{"compound": "SnGeSe2", "space_group": "Pmc21, orthorhombic", "method": "rVV10", "maximum first-shell bond length around selenium [angstrom]": 2.872}